Calculated properties

Task: estimate the r²SCAN result for a Ga atom (bonded to 5 O; 3.55 Å from the defect) at an O vacancy (charge 0; the missing O was bonded to 1 Ga and 2 Zn; nearest metals Ga at 1.5 Å, Zn at 1.6 Å, Zn at 2.5 Å, Ga at 3.2 Å and Ga at 3.5 Å) in amorphous Ga-Zn mixed oxide with a molar Ga-to-Zn ratio of 5:1 (remark: not checked against measurements; a learned potential made the glass; with the core hole its sign may differ).
Answer: Ga 1s binding energy shift without final-state effects, relative to the Ga average in the defect-free film -0.61 eV and Ga 1s binding energy shift without final-state effects, relative to the same atom in the absence of the defect -0.07 eV